Simulation summary

Q: What does HSE06 hybrid DFT give for VSnTe4 (P3m1, no. 156) (antiferromagnetic order between adjacent (10-10) planes)?
A: The largest single-site spin moment (m_max) is 1.927 μ_B.

Q: What does DFT (PBEsol) give for TiTa2W2Cr (C2/m, no. 12)?
A: The a-axis lattice constant is 8.697 Å, the lattice constant b is 5.194 Å, the lattice constant c is 5.063 Å, the ρ_calc is 14.42 g/cm³, the avg. NN distance rNN is 2.671 Å and the ∠(a, c) of the conventional cell is 123.3 degrees.

Q: What does DFT (PBE) give for CuAu-ordered GaAlAs2 (P-4m2) (-2% biaxial strain in the (001) plane)?
A: The lowest optical-branch frequency at the BZ center (negative for an imaginary mode) is 84.13 cm-1.

Q: What does DFT (PBE) give for an ultrathin sheet of TiVO4 (biaxial strain ε∥ = +0.8%)?
A: The density of states N(E) averaged over approximately EF ± 0.2 eV is 0.584 states/eV per atom, the spin polarization around the Fermi energy is 99.94 % and the largest single-site spin moment (m_max) is 0.936 μ_B.

Q: What does DFT-LDA give for Li2Bi2Se3S (Imm2)?
A: The effective mass of electrons is 0.09 m_0.

Q: What does optB88-vdW give for TiRuIrAl (P4mm, no. 99)?
A: The lowest optical-branch frequency at the BZ center (negative for an imaginary mode) is 133.8 cm-1.

Task: estimate the DFT (PBEsol) result for potassium lutetium sulfide (R-3m, no. 166) (at a pressure of 2 GPa).
Answer: lowest optical-branch frequency at the BZ center (negative for an imaginary mode) 111.2 cm-1

Q: What does DFT (PBEsol) give for half-Heusler MgAuSn (F-43m, no. 216)?
A: The elastic constant C44 is 35.13 GPa, the VRH Poisson's ratio is 0.318, the polycrystalline longitudinal sound velocity is 3.725 km s⁻¹, the transverse acoustic velocity vT in polycrystalline form is 1.923 km s⁻¹ and the Debye temperature (elastic) is 227.3 K.

Q: What does PET-MAD-S 1.6 (machine-learned potential) give for In2NAs (R3m) (+3% biaxial strain in the (11-20) plane)?
A: The energy relative to the unstrained structure is 17.28 meV per atom and the mean in-plane stress σ∥ (positive = tensile) is 4.024 GPa.

Q: What does AM05 give for YZn5 (P6/mmm, no. 191)?
A: The density of states N(E) averaged over approximately EF ± 0.2 eV is 0.312 states/eV per atom.

Task: estimate the DFT-LDA result for rutile MoO2 (P42/mnm) (-2% uniaxial strain along [110]).
Answer: density of states N(E) averaged over approximately EF ± 0.2 eV 0.691 states/eV per atom, spin polarization around the Fermi energy 22.56 % and largest single-site spin moment (m_max) 1.391 μ_B

Task: estimate the PET-OMat-S (machine-learned potential) result for BePbS2 (P4/mmm, no. 123) (remark: without LO-TO splitting).
Answer: top zone-centre optical mode 262 cm-1

Q: What does DFT (PBEsol) give for Be (P63/mmc) (at 4 GPa)?
A: The density of states N(E) averaged over approximately EF ± 0.2 eV is 0.057 states/eV per atom, the intraband plasma frequency ωp (isotropic average) is 5.771 eV, the unscreened plasma energy in the basal plane is 6.182 eV, the Drude plasma frequency for light polarized along c is 4.843 eV, the mean ρ0 × λ over crystal directions is 18.80 10⁻¹⁶ Ω m² and the ρλ perpendicular to the c-axis is 16.73 10⁻¹⁶ Ω m².

Q: What does r2SCAN meta-GGA give for HfTiO4 (Pmmm) (-3.6% uniaxial strain along [100], other dimensions held)?
A: The avg. NN distance rNN is 1.973 Å, the minimum first-shell distance around Ti is 1.948 Å and the largest Ti–ligand distance in the first coordination shell is 2.033 Å.

Task: estimate the r2SCAN meta-GGA result for Co2P (Pnma).
Answer: calculated VBM–CBM gap 0.00 eV

Task: estimate the SCAN result for K2NaGaAs2 (Ibam, no. 72) (-3% biaxial strain parallel to (001)) (remark: doubtful).
Answer: effective mass of electrons 0.16 m_0